First-principles data

r²SCAN run on α-quartz silica, N_O–C_O finished: binding energy Eb for (C_O-N_O) (q = +1) from C_O (q = +1) + N_O (q = 0) (isolated defects minus complex) = 4.32 eV, binding energy Eb for (C_O-N_O) (q = 0) from C_O (q = 0) + N_O (q = 0) (isolated defects minus complex) = 2.39 eV